DFT results

1. Re5Fe (Cmmm), on the lattice of Mn5Fe: LDA (remark: doubtful: a control may not isolate what it is meant to, or may not be quite as described) mean density of states in a window of roughly ±0.2 eV centred on EF 0.951 states/eV per atom
2. nitric oxide (No. 14): rev-vdW-DF2 average distance from the O site to its 2 nearest neighbors 1.374 angstrom
3. Nb3CoBi (No. 11): PET-OMat-S (machine-learned potential) (remark: without LO-TO splitting) highest phonon wavenumber at q = 0 (without LO–TO splitting) 334 1/cm
4. Li3AsSe4 (P-43m): LDA ΔHf -0.63 eV atom⁻¹
5. Co3Mo2Al (No. 123), at the lattice parameters of Ti3Mo2Al: rSCAN net magnetization 0.99 μ_B/atom
6. CePt4In (No. 216), -1% isotropic strain within the (001) plane: r2SCAN density 15.66 g/cc, average nearest-neighbor distance 2.814 angstrom, shortest center-to-vertex distance in the Ce coordination polyhedron 3.137 angstrom, d_max from Ce to its first coordination shell 3.291 angstrom, ε⊥ (normal to the (001) plane) 1.183 %
7. PdPt4 (No. 12), under 12 GPa pressure: EAM (force field) mean atomic volume 14.4 Å³ per atom
8. Fe2Pd6Au (No. 69), ferromagnetic order: r2SCAN-L mean density of states in a window of roughly ±0.4 eV centred on EF 0.726 states/eV per atom, spin polarisation in the vicinity of the Fermi level -48.71 %, maximum spin magnetic moment on a single atom 3.179 Bohr magnetons